According to DFT (r2SCAN), C at the coincidence interface of Cu(111) with Al-terminated α-Al2O3(0001) (most stable site, one solute atom per 0.72 nm², matched at 13:4 surface cells, rotated by 13.9°, Al2O3 strained by -4.2% and -4.2%) (remark: an idealized interface, with no sites tried inside the Al2O3) has a shortest C-Cu distance from the solute of 1.87 Å, a shortest C-Al distance from the solute of 2.03 Å, an atoms-in-molecules (AIM) charge of the C solute atom of -1.31 e and a V_Voronoi of the C solute of 8.9 Å3.
According to DFT (r2SCAN), carbon at the coincidence-lattice interface between Cu(111) and the N-terminated (0001̄) face of wurtzite-structure AlN (most stable site, one solute atom per 0.72 nm², matched at 13:9 surface cells, rotated by 13.9°, AlN strained by -2.2% and -2.2%) (remark: an idealized interface, with no sites tried inside the AlN) has a shortest C-Cu distance from the solute of 1.90 Å, an atoms-in-molecules (AIM) charge of the C solute atom of -0.93 e and a V_Voronoi of the C solute of 7.8 Å3.